Simulation summary

Task: estimate the transition-state theory on optB88-vdW//r2SCAN+rVV10 result for (dimethylamino)trimethylsilane adsorbed on Cu(100), with half a layer of Cl in fourfold hollows (c(2×2)) (1.01 nm² cell) (remark: not checked against measurements).
Answer: Arrhenius activation energy of molecular desorption at 250 °C 0.66 eV, log10 of the rate coefficient for molecular desorption in s⁻¹ at 150 °C 9.1, log10 of the rate coefficient for molecular desorption in s⁻¹ at 250 °C 10.6, log10 of the rate coefficient for molecular desorption in s⁻¹ at 350 °C 11.6 and log10 of the rate coefficient for molecular desorption in s⁻¹ at 450 °C 12.3